{"compound": "YScN2", "space_group": "R-3m", "system": "neutral Y vacancy, 28-atom cell", "method": "GGA-PBEsol", "remark": "doubtful: the moment doesn't fit the electron count, so bands are partly filled on this k-mesh", "net spin moment of the cell [μB]": 1.352, "largest spin moment on one atom [μB]": 0.175}
{"compound": "AuAg4", "space_group": "R-3m", "method": "EAM (force field)", "elastic constant C44 [GPa]": 26.40, "Poisson's ratio (Hill average)": 0.369, "longitudinal speed of sound in a polycrystal [km/s]": 3.512, "transverse speed of sound in a polycrystal [km/s]": 1.600, "elastic Debye temperature [K]": 208.9}
{"compound": "Cu₆GeNi", "space_group": "Amm2", "method": "r²SCAN", "density of states within about 0.4 eV of the Fermi level [states/eV per atom]": 0.383}
{"compound": "Ge₃Mg₄N₈Sn", "space_group": "P1", "method": "GGA-PBEsol", "volume [Å³ per atom]": 12.3}
{"compound": "L12 CrNi₃", "space_group": "Pm3̄m", "method": "MEAM (force field)", "volume [Å³ per atom]": 11.1}
{"compound": "NiO₂Pt", "system": "(112̄0) thin film, thickness ≈ 7 Å, indices referred to the ordered cell, Cr substituted for the outermost Ni", "method": "HSE", "work function [eV]": 4.30}
{"compound": "Bi₂O₁₀Se₃", "space_group": "C2/c", "system": "arsenic substituting for oxygen (site 4 of 5), 1 out of 20", "method": "r²SCAN", "substitution energy [eV]": 4.01}
{"compound": "ZrIrAs", "space_group": "P31m", "system": "Ge substituting for As (next to 3 Ir and 6 Zr), 1 in 9", "method": "HSE", "substitution energy [eV]": 0.06}
{"compound": "dilithium oxide (Li₂O)", "space_group": "Pnma", "system": "palladium substituting for lithium (3-fold site), dopant: Pd, 6.25%", "method": "HSE", "computed gap between filled and empty levels [eV]": 2.834, "net spin moment of the cell [μB]": 1, "largest spin moment on one atom [μB]": 0.685}
{"compound": "BN₂Ti₄", "space_group": "Cmcm", "method": "HSE", "density of states within about 0.4 eV of the Fermi level [states/eV per atom]": 0.303}
{"compound": "AsLaNZn", "space_group": "R3m", "system": "(112̄0) surface plane, film thickness 7.9 Å", "method": "HSE", "work function [eV]": 4.10}
{"compound": "Bi₂InO₆Sc", "space_group": "R3", "method": "DSH", "computed widest gap near the Fermi level [eV]": 4.782, "computed gap between filled and empty levels [eV]": 4.782}